Simulation summary

formula	system	method	remark	result
oxygen vacancy (V_O) close to the interface between amorphous Al2O3 and amorphous InGaZnO4	1.4 Å into the amorphous Al2O3 from interface 2, total charge 0, reaction: the O vacancy + H2 → 2 H on its cations	r2SCAN+rVV10	one path at one site in one model; not checked against measurements	ΔEIS vs. neutral site + H2(g) 0.12 eV; transition-state energy, ETS, with the bare neutral site and H2 in the gas phase as the energy zero 1.41 eV; final-state energy, EFS, with the bare neutral site and H2 in the gas phase as the energy zero -0.52 eV
a single W adatom on monolayer MoSe2	-	r2SCAN+rVV10	this method missed its lab check on metal adatoms; one such structure, met by chance	adsorption energy referenced to the free atom, for the incorporated or reconstructed state -4.405 eV
gas-phase reaction Sn(OEt)2 → SnH(OEt) + MeCHO	-	PBE0-D3(BJ)	-	magnitude of the imaginary frequency at the transition state 296 1/cm; RTS(C-H) for bond breaking 1.952 Å; RTS(Sn-O) for bond breaking 2.295 Å; forming Sn-H bond length in the transition state 1.840 Å
chlorinated monoclinic HfO2(-111), with 2.3 terminal Cl and 6.9 bridging Cl per nm²	one impact of a neutral 25 eV Ar atom, incident along the normal, aimed at a point 0.1 Å from the highest Hf atom, on a line that passes 0.10 Å from Hf at the top and 1.27 Å from O 1.5 Å below the top, slab at 0 K, at the moment of the greatest force on the projectile	r2SCAN molecular dynamics	one trajectory, not a mean	instantaneous force on the projectile 54.6 eV/Å; projectile–Hf nearest-neighbor distance 1.64 Å; depth of the projectile relative to the highest host atom (positive below, negative above) -1.55 Å; instantaneous projectile kinetic energy 1.41 eV